Calculations on an additional F atom in a-Ti37Al27C36 (one cell, ground-state site, nearby Al at 1.77, 1.81 and 2.56 Å) with r2SCAN meta-GGA (remark: a learned potential made the glass) yield an approx. partial volume V_F of 5.3 Å^3 and a max. host atom displacement (Al moves most) of 0.72 angstrom.